Computed values

formula & case & method & remark & Arrhenius activation energy of molecular desorption (250 °C) [eV] & log10 of the rate constant of molecular desorption in s⁻¹ (150 °C) & log10 of the rate constant of molecular desorption in s⁻¹ (250 °C) & log10 of the rate constant of molecular desorption in s⁻¹ (350 °C) \\
\hline
SiOCH, modeled as methylated amorphous SiO2 with 2.8 Si-CH3 and 1.4 OH per nm² & bis(cyclopentadienyl)cobalt adsorbed on a full inhibitor layer of (dimethylamino)trimethylsilane (bound by SiMe3(NMe2) + H* → SiC3H9* + C2H7N; 0.7 per nm²), cell footprint 1.45 nm² & transition-state theory on rev-vdW-DF2//r2SCAN+rVV10 & not checked against measurements; one patch of a glass that a learned potential made; the slab may have a lower form; with estimated vibrations & 0.44 & 10.9 & 11.9 & 12.6 \\